Compound, Symmetry, System, Theory, D(E) averaged from about 0.2 eV below to about 0.2 eV above E_F [states/eV per atom]
NbRu3Al2, Cmmm, "(010) surface, 6.4 Å film", GGA-PBE, 0.515